| Formula | Case | Method | Remark | Length of the new O-Hf bond in the product [Å] |
|---|---|---|---|---|
| fluorinated m-HfO2(-111) with 18.3 F/nm² | ligand transfer F* + Hhfac → hfac* + HF, which hands hfac to a top Hf atom (originally bonded to 5 F and 3 O), cell area 1.31 nm² | r2SCAN+rVV10 | the starting site has a lower form; the surface is metastable, as it has a lower form | 2.06 |